formula & case & functional & remark & BE(C 1s) relative to E$_{vac}$ of the surface prior to adsorption (single-line experimental calibration) [eV] \\
\hline
dehydrated amorphous SiO$_{2}$ surface exposing strained silicon atoms and bearing 1.4 free OH groups per square nanometer & C atom (bonded to 2 H and 2 C; C-C 1.52 to 1.53 Å) of intact adsorbed BuOH, surface coverage 0.69 nm⁻² & PBEsol ΔSCF on r²SCAN+rVV10 geometries & its lab check passed, but had no case like this; one small patch, and a learned potential made the glass; the surface is metastable, as it has a lower form & 290.75 \\